DFT results

Crystal; System; Theory; Remark; Energy of the transition state with respect to the separated reactants [eV]; Reaction barrier from the adsorbed state [eV]
amorphous SiO2 surface bearing 4.1 OH groups per nm²; "reaction O-[C5H13O2Si]* + Hf(MeCp)2Me(OMe) → O-Hf(MeCp)2(OMe)* + [C5H13O2Si]Me (Hf(MeCp)2Me(OMe) = methoxo(methyl)bis(methylcyclopentadienyl)hafnium) at a full inhibitor layer of trimethoxy(propyl)silane (bound by Si(nPr)(OMe)3 + H* → SiC5H13O2* + CH4O; 2.8 per nm²), 1.45 nm² supercell"; optB88-vdW//r2SCAN+rVV10; "not checked against measurements; from a constrained structure, not a true saddle; one patch of a glass that a learned potential made; the slab has a lower form"; 2.92; 3.92